DFT results

Calculations on PdMoTe4 in P2/m with r2SCAN+rVV10 yield an E<sub>f</sub> of -0.1 eV/atom. With DFT-PBEsol, we obtain for MgZnO<sub>2</sub> in Imma, #74 (remark: doubtful: it includes the strain energy of another functional's geometry) an energy relative to the ordered R-3m structure of -2.554 meV per atom. With GW (G0W0@PBE), we obtain for zinc-blende ScN in F-43m, #216 a calculated direct gap E<sub>g</sub>,dir of 3.501 eV. In experiments on ScN (rock-salt, Fm-3m), the smallest direct gap is 2.1 eV. With DFT-r2SCAN, we obtain for Pb<sub>2</sub>TiSnO<sub>6</sub> in P4/mmm, #123 a calculated E<sub>g</sub> of 2.2 eV. With MEAM (force field), we obtain for L11 PtCu in R-3m (-2% uniaxial strain along [0001]) a strain energy of 2.347 meV per atom and a longitudinal stress in uniaxial tension (+) or compression (−) of -2.722 GPa. Calculations on Na<sub>3</sub>SbS<sub>3</sub> in R3c, #161 with GLLB-SC yield a directional harmonic mean hole mass ⟨1/m<sub>h</sub>*⟩⁻¹ of 1.242 mₑ. With DFT-r2SCAN, we obtain for Ruddlesden-Popper Sr<sub>3</sub>Fe<sub>2</sub>O<sub>6</sub> a net magnetic moment μ of 0.0 μB per atom. With MACE-MPA-0+D3(BJ) (machine-learned potential), we obtain for La<sub>2</sub>OSe<sub>2</sub> in Pnma, #62 an average volume per atom of 24 Å³ per atom.